First-principles data

Sr2Se3 (C2/c) was studied in HSE06, where its ion-clamped dielectric constant equals 6.65, its optical index n equals 2.58, its birefringence Δn equals 0.957, its reflectance in the transparent region below the gap equals 0.195 and its electronic polarizability equals 22.0 Å³ per formula unit.